{"compound": "gallium arsenide (GaAs)", "system": "silicon–vacancy complex (SiGa–VGa), charge -1, spin 1/2, about C1 symmetry, nucleus: As with 4 Ga at 2.45 to 2.48 Å, 4.08 Å from the atom with the most spin", "method": "hybrid DFT (HSE06)", "remark": "the isotropic part lacks core polarization; in a test radical the isotropic part was over 25% off the all-electron value", "⁷⁵As A-tensor principal value closest to zero [MHz]": 1.74, "arsenic-75 hyperfine tensor eigenvalue with the middle absolute value [MHz]": 2.55, "⁷⁵As hyperfine principal component Azz (largest in magnitude) [MHz]": 52.9}